First-principles data

Compound & Space group & System & Theory & Result \\
\hline
Rb3LiMn2Cl9 & P-3m1 & - & r2SCAN+U+rVV10 & enthalpy of formation -1.90 eV/atom \\
C2H6ClN5 & P212121 & - & r2SCAN+rVV10 & enthalpy of formation -0.06 eV/atom \\
HfTaO3N & P21 & - & DFT (r2SCAN) & mean Bader basin volume V$_{Bader}$ of Hf 9.8 Å^3; mean Bader basin volume V$_{Bader}$ of Ta 9.3 Å^3; mean Bader basin volume V$_{Bader}$ of O 11.7 Å^3; mean Bader basin volume V$_{Bader}$ of N 12.6 Å^3 \\
OsBaKO$_{4}$ & I4mm & - & r2SCAN shifted to the HSE06 gap & calculated absorption onset relative to the band gap 0.42 eV; direct absorption edge (α = 10 μm⁻¹) 2.72 eV; coefficient of direct absorption for 589 nm light 0.00 per μm; maximum theoretical PV efficiency for a 0.5-micrometer-thick absorber (direct absorption only) 10.0 % \\
CsAg2Br2F & P21/m & - & r2SCAN+rVV10 & number of 2p electrons per fluorine atom in filled states 5.7; centroid of the occupied F 2p PDOS (E$_{VBM}$ = 0) -3.66 eV \\
Ba3Pb(SO4)4 & Pm & - & DFT (r2SCAN) & stiffness coefficient c$_{46}$ 2.3 GPa \\
ZrNiAl-type AlPdTb & - & - & DFT (r2SCAN) & D(E$_{F}$) 0.63 per eV per atom \\
Pa$_{2}$TeO$_{8}$ & C2/m & - & DFT (r2SCAN) & number of 6d electrons per protactinium atom in filled states 1.5; centroid of the occupied Pa 6d PDOS (E$_{VBM}$ = 0) -3.35 eV; number of 5f electrons per protactinium atom in filled states 1.4; centroid of the occupied Pa 5f PDOS (E$_{VBM}$ = 0) -1.97 eV; number of 5s electrons per tellurium atom in filled states 0.7; centroid of the occupied Te 5s PDOS (E$_{VBM}$ = 0) -9.51 eV \\
Mn$_{5}$VNb$_{2}$B$_{2}$ & P4/mbm & - & DFT (r2SCAN) & number of 2p electrons per boron atom in filled states 2.8; occupied B 2p band center relative to the Fermi level -3.88 eV \\
Na$_{3}$Fr$_{2}$Br$_{5}$ & C2/m & - & r2SCAN+rVV10 & first-neighbor distance r(Na–Br) 2.85 Å; first-neighbor distance r(Fr–Br) 3.60 Å \\
SnLaCa$_{2}$O & P4/mmm & Mössbauer hyperfine parameters of 119Sn & DFT (r2SCAN) & Sn isomer shift δ (vs. CaSnO$_{3}$ or SnO$_{2}$) 1.70 mm/s; QS(Sn) -0.55 mm/s; electric field gradient V$_{zz}$ at Sn 6.68 ×10²¹ V/m²; Sn quadrupolar asymmetry parameter η$_{Q}$ 0.00 \\
HfCuAl & Imma & - & DFT (r2SCAN) & imaginary part of the interband dielectric function at 0.5 eV 67; imaginary part of the interband dielectric function at 0.75 eV 52; imaginary part of the interband dielectric function at 1 eV 37; imaginary part of the interband dielectric function at 1.25 eV 30; imaginary part of the interband dielectric function at 1.5 eV 27; imaginary part of the interband dielectric function at 2 eV 15 \\